Computed values

BaAt2 (space group #189) was studied in r2SCAN+rVV10, where its ΔE_hull equals 0.0 meV per atom, its density equals 6.89 g/cm³ and its formation energy with SOC equals -1.677 eV/atom.

Within r²SCAN, AuNa2 (space group #140) is found to have an unscreened plasma energy of the conduction electrons of 5.92 eV, a smallest eigenvalue of the unscreened plasma frequency tensor of 4.35 eV, a lowest bulk plasmon energy of 7.38 eV, a localised surface plasmon Q factor (−ε1/ε2) for 633 nm light of 3.3, a percentage of solar radiation absorbed by an opaque slab of 24 % and a daylight transmission at 10 nm thickness of 65 %.

InZn3Ca (space group #67) was studied in r²SCAN, where its elastic tensor component C55 equals 32.2 GPa and its elastic tensor component C66 equals 31.1 GPa.

Within r2SCAN+rVV10, YKSiSe4 (space group #4) is found to have an atomic volume of 27 A^3/atom.

Within r²SCAN, BaSF (space group #12) is found to have a size of the S NMR quadrupolar coupling CQ of 46.3 MHz, a maximum sulfur nuclear quadrupole resonance (NQR) frequency of 23.2 MHz, a Vzz(F) of -0.53 ×10²¹ V/m² and an asymmetry parameter of the electric field gradient at F of 0.63.

Ga5InSr3Ba2 (space group #187) was studied in r²SCAN, where its Ga 4s electron count per atom (filled states) equals 1.3, its occupied Ga 4s band center relative to the Fermi level equals -5.97 eV, its Ga 4p electron count per atom (filled states) equals 2.5 and its occupied Ga 4p band center relative to the Fermi level equals -2.50 eV.

La2CdRhO6 (space group P21/c) was studied in r2SCAN shifted to the HSE06 gap, where its refractive index along the b axis at 589 nm equals 0.43, its principal index of refraction at λ = 589 nm with vibration direction 11° from c equals 1.43 and its refractive index at 589 nm in a direction 46° from the a axis equals 1.97.

Within r²SCAN, the 197Au nuclear gamma resonance (NGR) spectrum of Au2MgSc (space group #225) is found to have an Au quadrupole splitting of 0.00 mm/s.

Within r2SCAN+U shifted to the HSE06 gap, FeP3O9 (space group #19) is found to have a refractive index in the long-wavelength limit of 1.69, an optical dielectric constant of 2.85, an index of refraction at 589 nm of 1.71, a birefringence in the long-wavelength limit of 0.008, a 589 nm birefringence of 0.010 and an Abbe number Vd of 36.

Within r²SCAN, InMg7 (space group #139) is found to have an ε2 at 0.5 eV excluding the intraband (Drude) term of 160, an ε2 at 0.75 eV excluding the intraband (Drude) term of 85, an ε2 at 1 eV excluding the intraband (Drude) term of 52, an ε2 at 1.25 eV excluding the intraband (Drude) term of 41, an ε2 at 1.5 eV excluding the intraband (Drude) term of 28 and an ε2 at 2 eV excluding the intraband (Drude) term of 10.

Sr2MgSb2 (space group Cmc21) was studied in r2SCAN+rVV10, where its minimum magnesium–antimony bond distance d_min equals 2.83 Å and its minimum strontium–antimony bond distance d_min equals 3.26 Å.

Within HSE06, Fe2NaCl8 (space group #12) is found to have a computed smallest direct gap of 1.68 eV.

TaBaRbO4 (space group #11) was studied in r2SCAN+rVV10, where its minimum tantalum–oxygen bond distance d_min equals 1.84 Å, its minimum barium–oxygen bond distance d_min equals 2.62 Å and its minimum rubidium–oxygen bond distance d_min equals 2.76 Å.

Zn4Rh2GeSi (space group #187) was studied in r²SCAN, where its ε2 at 0.5 eV excluding the intraband (Drude) term equals 25, its ε2 at 0.75 eV excluding the intraband (Drude) term equals 12, its ε2 at 1 eV excluding the intraband (Drude) term equals 8.6, its ε2 at 1.25 eV excluding the intraband (Drude) term equals 9.7, its ε2 at 1.5 eV excluding the intraband (Drude) term equals 13 and its ε2 at 2 eV excluding the intraband (Drude) term equals 12.

Within HSE06, Sr2LaInSe4 (space group P2/m) is found to have a computed smallest direct gap of 1.15 eV and a computed band-gap energy (incl. SOC) of 0.45 eV.

Y6As2Te3Se (space group #12) was studied in r2SCAN+rVV10, where its electronic DOS at the Fermi energy equals 0.35 per eV per atom.

RuMoV3 (space group #12) was studied in r²SCAN, where its reflectivity at 450 nm equals 61 %, its reflectivity at 550 nm equals 60 %, its reflectivity at 633 nm equals 61 % and its reflectivity at 650 nm equals 61 %.

Within r2SCAN+rVV10, GeS (space group Pmma) is found to have a mean Bader atomic volume of germanium of 17.9 Å3 and a mean Bader atomic volume of sulfur of 33.4 Å3.

Co2Te3 (space group #167) was studied in r²SCAN, where its elastic tensor component C11 equals 141 GPa, its elastic tensor component C12 equals 39.7 GPa, its elastic tensor component C13 equals 48.3 GPa, its elastic tensor component C33 equals 116 GPa, its elastic tensor component C44 equals 49.7 GPa and its elastic tensor component C14 equals 2.2 GPa.

Ni2ScB2 (space group #139) was studied in r²SCAN, where its E_f equals -0.6 eV/atom.

Within r2SCAN+rVV10, TiZrTe4 (space group #12) is found to have a lightness (L*) of 63, a CIELAB a* of 6, a b* coordinate in CIELAB colour space of -3 and a CIELAB chroma of 7.

Within r²SCAN, InMnMgS4 (space group #74) is found to have a saturation magnetic polarisation Js of 0.32 T and a Fermi-level spin polarization of 100 %.

Cd2Ag2RbCl7 (space group #139) was studied in r2SCAN+rVV10, where its minimum cadmium–chlorine bond distance d_min equals 2.54 Å, its minimum silver–chlorine bond distance d_min equals 2.68 Å and its minimum rubidium–chlorine bond distance d_min equals 3.64 Å.

Within HSE06, Zn2CeRbBr8 (space group #148) is found to have a computed smallest direct gap of 4.18 eV.

AgPd2Y3 (space group #65) was studied in r²SCAN, where its bulk resistivity times mean free path along the axis where the product is largest equals 11.9 ×10⁻¹⁶ Ω m².

Within r2SCAN+rVV10, Cs4OIBr (space group #11) is found to have a ΔE_hull of 78 meV per atom, a cohesion energy of 2.86 eV/atom, a density of 4.21 g/cm³ and a formation energy with SOC of -1.581 eV/atom.

C13H14N2O6S (space group #2) was studied in r2SCAN+rVV10, where its minimum hydrogen–oxygen bond distance d_min equals 1.01 Å, its minimum hydrogen–nitrogen bond distance d_min equals 1.03 Å, its minimum carbon–hydrogen bond distance d_min equals 1.08 Å, its minimum carbon–oxygen bond distance d_min equals 1.25 Å, its C–C nearest-neighbor distance equals 1.38 Å and its minimum oxygen–sulfur bond distance d_min equals 1.47 Å.

Mg7InGa5 (space group Imm2) was studied in r²SCAN, where its E_f equals -0.1 eV/atom.

C4H16Cl4CuN2O2 (space group C2/c) was studied in HSE06, where its computed energy band gap equals 2.9 eV.

Within r²SCAN, Hf8CN4 (space group R-3m) is found to have a K0 of 205 GPa.

Within r2SCAN+rVV10, C12H10N4 (space group #14) is found to have a conduction-band effective mass of 13.00 mₑ.

Mn4MoV (space group #5) was studied in r²SCAN, where its computed energy band gap equals 0.0 eV.